r²SCAN+rVV10 gives Ba2PdGeSi2 in P21 a shear modulus of 23 GPa and a Young's modulus (Y) of 60 GPa. r2SCAN predicts that Re2Fe in #139 has a mass per unit volume of 17.16 g cm⁻³, an energy above the convex hull of competing phases of 58 meV atom⁻¹, a cohesive energy of 6.42 eV per atom and a total DOS at the Fermi energy of 0.70 per eV per atom.